B3LYP-D4/C-PCM gives the second saddle point on the aqueous acid-hydrolysis pathway of the Si-N bond in SiF3-N(SiH3)2, a Si3N4 cluster model, with H3O⁺ (2 further explicit waters, etchant at 1 mol/L, associative path; at this point: H transfer) a Si-N distance (bond to the leaving group) of 1.782 Å and a magnitude of the imaginary frequency of 1018 cm-1.

B3LYP-D4/C-PCM gives the second intermediate species in hydrolytic Si–N bond scission aided by NH3 in Si(NHSiH3)F2-NHSiH3 (a molecular model of silicon nitride) in aqueous medium (3 further explicit waters, etchant at 1 mol/L, associative path; at this point: adduct) a Si-N distance (bond to the leaving group) of 1.998 Å, a Si-O distance (new bond) of 1.654 Å and an angle between the new bond and the bond to the leaving group of 87 degrees.